{"formula": "Zn2Pb2As3P", "sg": "C2", "xc": "PET-OMat-S (machine-learned potential)", "lowest optical phonon at the zone centre (negative if imaginary) [cm⁻¹]": 48.37}
{"formula": "C4N4O4Sn", "sg": "P2_1/c", "xc": "r2SCAN+D3(BJ)", "mean distance from the Sn site to its 4 nearest neighbours [Å]": 1.989}
{"formula": "ScMn3S4", "sg": "R-3m", "xc": "AM05", "computed band gap [eV]": 0.0}
{"formula": "CoNiMn2", "sg": "P-6m2", "xc": "TM", "remark": "doubtful: it includes the strain energy of another functional's geometry", "formation energy [eV/atom]": 0.1}
{"formula": "Rb3Cs3Cd6AsP5", "sg": "P31m", "xc": "r2SCAN meta-GGA", "mean electron effective mass [m_e]": 0.07}
{"formula": "MgCdSTe", "sg": "R3m", "xc": "DFT-LDA", "mean electron effective mass [m_e]": 0.13}
{"formula": "PtGeF4", "sg": "Pmn2_1", "xc": "DFT (PBEsol)", "density [g/cm³]": 6.546, "mean distance to the nearest neighbour [Å]": 1.943, "lattice constant a [Å]": 5.073, "lattice constant b [Å]": 4.869, "lattice constant c [Å]": 7.060, "mean distance from the Pt site to its 6 nearest neighbours [Å]": 2.210}
{"formula": "Co3FePdNi3", "sg": "P4mm", "xc": "HSE06 hybrid DFT", "computed band gap [eV]": 0.0}
{"formula": "Fe3Pt2PdNi6", "sg": "Pmm2", "case": "at 7.5 GPa", "xc": "r2SCAN meta-GGA", "density of states within about 0.4 eV of the Fermi level [states/eV per atom]": 0.651, "spin polarisation near the Fermi level [%]": -57.16, "largest spin moment on one atom [μB]": 3.294}
{"formula": "CaBi2O6", "sg": "P-31m", "case": "(10-10) plane strained biaxially by +1%", "xc": "mBJ", "computed band gap [eV]": 2.6}
{"formula": "Mg5Ag3", "sg": "Cmmm", "xc": "DFT (PBEsol)", "volume [Å³/atom]": 19}
{"formula": "Ge3SeTe2", "sg": "Pmmn", "case": "+1.2% uniaxial strain along [100]", "xc": "PET-OMat-S (machine-learned potential)", "energy relative to the unstrained cell [meV/atom]": 0.554, "uniaxial stress, positive in tension [GPa]": 0.568}